Calculated properties

Si0.5Ge0.5(100)-(2×1) with the dangling bond of each dimer atom saturated by one H, reaction Si-H* + MoF6 → Si-MoF5* + HF, 1.22 nm² of surface per supercell
functional: optB88-vdW//r²SCAN+rVV10
remark: r2SCAN+rVV10 missed its lab check on barriers; a higher saddle may lie on the way; a structure isn't fully relaxed; one random arrangement of the alloy
apparent activation energy relative to the separated reactants: 0.55 eV

wurtzite CoO(0001) with 5.7 bridging OH per nm² (a model of cobalt's native oxide), carrying the product of Ru(tmm)(CO)3 → C7H5O3Ru* + H* (by C-H scission, and then H2O leaves to the gas, taking the surface's OH with it), reaction Ru(CO)3(C4H5)* + H2 → Ru(CO)2(C4H5)(H2)* + CO, lateral cell area 1.40 nm², under 10 Pa of gas
functional: transition-state theory on optB88-vdW//r²SCAN+rVV10
remark: not checked against measurements; a lower path may exist; the precursor's own reaction is doubtful; this method nearly closes the oxide's gap
Arrhenius activation energy of the reaction from the adsorbed state at 250 °C: 1.30 eV
log10(k/s⁻¹) from the adsorbed state at 250 °C: -1.4
log10(k_−1/s⁻¹) for the reverse step at 250 °C: 7.3
log10 of the reactive sticking coefficient at 250 °C: -14.8

amorphous SiO2 with 4.1 OH per 100 Å² of surface, reaction O-H* + Cu(hfac)2 → O-Cu(hfac)* + Hhfac (Cu(hfac)2 = bis(hexafluoroacetylacetonato)copper) at a full inhibitor layer of (dimethylamino)trimethylsilane (bound by SiMe3(NMe2) + H* → SiC3H9* + C2H7N; 2.8 per nm²), less one molecule per cell,, lateral cell area 1.45 nm², under 10 Pa of gas
functional: transition-state theory on HSE06-D3(BJ)//r²SCAN+rVV10
remark: not checked against measurements; an unconfirmed saddle; one patch of a glass that a learned potential made; the slab has a lower form; with estimated vibrations
Arrhenius activation energy of the reaction from the adsorbed state at 250 °C: 1.29 eV
log10(k/s⁻¹) from the adsorbed state at 250 °C: -0.2
log10(k_−1/s⁻¹) for the reverse step at 250 °C: 11.3
log10 of the reactive sticking coefficient at 250 °C: -11.2

amorphous WO3 with 4.1 OH per nm² (a model of tungsten's native oxide), carrying the product of O-H* + RuCp2 → O-Ru(C5H5)* + CpH, reaction Ru(C5H5)* + H2 → RuH* + CpH, 1.46 nm² cell, gas at 10 Pa
functional: transition-state theory on HSE06-D3(BJ)//r²SCAN+rVV10
remark: not checked against measurements; its electronic state is in doubt; one patch of a glass that a learned potential made; the precursor's own reaction is doubtful; the product can fall back, so it assumes a further step that takes 1 s; with estimated vibrations
log10 of the net rate per site in s⁻¹ at 150 °C, for this reaction in the absence of competing ones: -13.4
log10 of the net rate per site in s⁻¹ at 250 °C, for this reaction in the absence of competing ones: -13.0
log10 of the net rate per site in s⁻¹ at 350 °C, for this reaction in the absence of competing ones: -12.8
log10 of the net rate per site in s⁻¹ at 450 °C, for this reaction in the absence of competing ones: -12.6

pristine Ru(0001), bis(hexafluoroacetylacetonato)copper adsorbed on a full inhibitor layer of (dimethylamino)trimethylsilane (bound by SiMe3(NMe2) → SiC5H14N* + ½ H2; 1.9 per nm²), 1.57 nm² of surface per supercell
functional: r²SCAN+rVV10
remark: the adsorbed precursor is ionized, so this holds only at about one per cell
minimum F(molecule)–H(inhibitor) distance: 2.40 Å
Δz of the precursor's Cu from the undisturbed layer's top heavy atom, positive above it: 2.1 Å
net QTAIM (Bader) charge of the adsorbed species: -0.52 e

amorphous HfO2 with 6.7 OH per 100 Å² of surface, reaction O-H* + HfCl4 → O-HfCl3* + HCl at a full inhibitor layer of FC6H4NH2 (bound by FC6H4NH2 + OH* → C6H5NF* + H2O; 3.3 per nm²), lateral cell area 1.19 nm², under 10 Pa of gas
functional: transition-state theory on rev-vdW-DF2//r²SCAN+rVV10
remark: not checked against measurements; from a constrained structure, not a true saddle; one patch of a glass that a learned potential made; the top may be a constrained point on the way into the layer; with estimated vibrations
Arrhenius activation energy of the reaction from the adsorbed state at 250 °C: 0.46 eV
log10(k/s⁻¹) from the adsorbed state at 250 °C: 9.4
log10 of the reactive sticking coefficient at 250 °C: -3.4

pristine W(110), reaction CH3S* + H2O → MeSH + OH* at a full inhibitor layer of methanethiol (bound by MeSH → CH3S* + ½ H2; 8.1 per nm²), lateral cell area 1.48 nm², under 10 Pa of gas
functional: transition-state theory on r²SCAN+rVV10
remark: this method missed its lab check on layers' densities and losses; a higher saddle may lie on the way; other bonds change too
Arrhenius activation energy of the reaction from the adsorbed state at 250 °C: 1.37 eV
log10 of the prefactor of the reaction from the adsorbed state in s⁻¹ at 250 °C: 11.1
log10(k/s⁻¹) from the adsorbed state at 250 °C: -2.2
log10(k_−1/s⁻¹) for the reverse step at 250 °C: 12.6
log10 of the reactive sticking coefficient at 250 °C: -15.1

bare (100) face of TiN, reaction Hf(MeCp)2Me2 → Hf(MeCp)Me2* + MeCp* (Hf(MeCp)2Me2 = dimethylbis(methylcyclopentadienyl)hafnium), lateral cell area 1.78 nm², under 10 Pa of gas
functional: transition-state theory on r²SCAN+rVV10
remark: this method missed its lab check on sticking probabilities; the product can fall back, so it assumes a further step that takes 1 s; with estimated vibrations
log10 of the net rate per site in s⁻¹ at 150 °C, for this reaction in the absence of competing ones: -5.2
log10 of the net rate per site in s⁻¹ at 250 °C, for this reaction in the absence of competing ones: -6.7
log10 of the net rate per site in s⁻¹ at 350 °C, for this reaction in the absence of competing ones: -8.1
log10 of the net rate per site in s⁻¹ at 450 °C, for this reaction in the absence of competing ones: -9.1